Simulation summary

With RPBE//rev-vdW-DF2, we obtain for the formation of 2 O* from O2* on the Si-terminated (112) facet of tetragonal MoSi2 initially covered by 12.1 O adatoms per nm² (periodic surface cell of 1.24 square nanometres) (remark: the layer has a lower arrangement that the search missed; the surface itself rearranges; the layer rearranges into a higher form than its reference, and a lower one may exist; may include a further rebuilding of the surface; the path may rise further; any barrier to entering the layer is left out; only an estimate, as no saddle converged) an energy of the transition state relative to the gas-phase reactant of -1.32 eV. Calculations on the reaction Rh(cod)(Cp)* → Rh(cyclo[CH2CH2CHCHCH2CHCHCH])(Cp)* + H* on Rh(111) precovered with 5.1 H per nm² (1.57 nm² cell, cod: 1,5-cyclooctadiene) with optB88-vdW//rev-vdW-DF2 (remark: the same calculation in rev-vdW-DF2 missed its lab check on clean surfaces' barriers; any barrier to entering the layer is left out) yield an energy of the transition state relative to the gas-phase reactant of -0.69 eV. With RPBE//rev-vdW-DF2, we obtain for the reaction TiCpCl3* → TiCpCl2* + Cl* on Si-terminated C49-TiSi2(021) (axes a < c < b) (remark: DFT didn't follow the whole path) an energy of the transition state relative to the gas-phase reactant of 1.06 eV. With rev-vdW-DF2, we obtain for on Ru(0001), the step SiH3OC(CH3)(CHC(CH3)(O))(a) → acac(a) + SiH3(a) (acac: acetylacetonate) (remark: this method missed its lab check; it probably has a faster way to split; only an estimate, as no saddle converged; a reactant or product has no intact minimum) an energy of the transition state relative to the gas-phase reactant of -3.22 eV. With r2SCAN+rVV10//rev-vdW-DF2, we obtain for the reaction AlH2(Cp)* → AlH2* + (Cp)* on Al/Ir-terminated IrAl(110) (remark: the same calculation in rev-vdW-DF2 missed its lab check; the barrier may be far too high, as the path may not begin at the reactant's lowest pose) an energy of the transition state relative to the gas-phase reactant of -2.83 eV. Calculations on MoOCl4* → MoCl4* + O* on Mo(110) precovered with 23.2 B/nm² (periodic surface cell of 1.12 square nanometres) with r2SCAN+rVV10//rev-vdW-DF2 (remark: the same calculation in rev-vdW-DF2 missed its lab check on clean surfaces' barriers; an earlier saddle may be higher) yield an energy of the transition state relative to the gas-phase reactant of -1.41 eV. Calculations on the reaction Al(CH2CHCH2)(N(CH3)2)2* → Al(N(CH3)2)2* + CH2CHCH2* on Al/Co-terminated CoAl(110) with RPBE//rev-vdW-DF2 yield an energy of the transition state relative to the gas-phase reactant of -0.69 eV. Calculations on SiBrI3* → SiI3* + Br* on the Si-terminated tetragonal WSi2(112) surface with RPBE//rev-vdW-DF2 (remark: the barrier may be far too high, as the path may not begin at the reactant's lowest pose; the saddle is mainly another motion than the bond's breaking; further bonds break past the saddle) yield an energy of the transition state relative to the gas-phase reactant of 0.05 eV. Calculations on the decomposition of adsorbed SiI3N(C(CH3)(NCH(CH3)2))(CH(CH3)2) to adsorbed N,N'-diisopropylacetamidinate and adsorbed SiI3 on the silicon-terminated (111) surface of CoSi2 (iPr-amd: N,N'-diisopropylacetamidinate) with r2SCAN+rVV10//rev-vdW-DF2 (remark: the same calculation in rev-vdW-DF2 missed its lab check) yield an energy of the transition state relative to the gas-phase reactant of 1.84 eV. With r2SCAN+rVV10//rev-vdW-DF2, we obtain for HCl* dissociation into Cl* and H* on O-covered Ir(111) (5.8 O atoms nm⁻²) (periodic surface cell of 1.03 square nanometres) (remark: the same calculation in rev-vdW-DF2 missed its lab check on clean surfaces' barriers; any barrier to entering the layer is left out) an energy of the transition state relative to the gas-phase reactant of -0.44 eV. Calculations on Cl transfer from adsorbed SiCl3N(C(CH3)(NCH(CH3)2))(CH(CH3)2) to the Ni/Si-terminated NiSi(111) surface (forming SiCl2N(C(CH3)(NCH(CH3)2))(CH(CH3)2)* and Cl*) with rev-vdW-DF2 (remark: this method missed its lab check) yield an energy of the transition state relative to the gas-phase reactant of -0.48 eV. With RPBE//rev-vdW-DF2, we obtain for the reaction SiHF3* → SiF3* + H* on Si-terminated IrSi(011) (axes b < a < c) an energy of the transition state relative to the gas-phase reactant of 0.39 eV.